compound & symmetry & case & functional & remark & result \\
\hline
alpha-alumina & - & complex of a vacant O site and Al-site Si (VO–SiAl), charge -2, spin 1/2, about C1 symmetry, nucleus: O with 4 Al at 1.87 to 1.94 Å, 3.36 Å from the atom with the most spin & DD-PBE0 on HSE06 geometries & - & ¹⁷O Fermi contact term -16.8 MHz; axial component of the ¹⁷O hyperfine tensor, (A∥ − A$_{iso}$)/2 -2.10 MHz; Voronoi atomic spin population ρ 0.019 electrons \\
m-hafnium oxide & - & Hf-site Ni (NiHf), charge -1, spin 1/2, about C1 symmetry, nucleus: O with 1 Ni at 2.02 Å and 3 Hf at 2.16 to 2.26 Å, 2.02 Å from the atom with the most spin & DD-PBE0 on HSE06 geometries & the ground state is unsure & ¹⁷O Fermi contact term -2.60 MHz; axial component of the ¹⁷O hyperfine tensor, (A∥ − A$_{iso}$)/2 4.95 MHz; ¹⁷O quadrupolar coupling constant C$_{Q}$ -3.87 MHz; Voronoi atomic spin population ρ -0.034 electrons \\
quartz (silica) & No. 154 & Si-site Al (AlSi), charge 0, spin 1/2, about C1 symmetry, nucleus: O with 2 Si at 1.60 to 1.62 Å, 2.57 Å from the atom with the most spin & PBEsol on HSE06 geometries & HSE06, which gave the structure, may spread the hole too far & ¹⁷O Fermi contact term -1.03 MHz; axial component of the ¹⁷O hyperfine tensor, (A∥ − A$_{iso}$)/2 -12.9 MHz; ¹⁷O quadrupolar coupling constant C$_{Q}$ -4.87 MHz; Voronoi atomic spin population ρ 0.078 electrons \\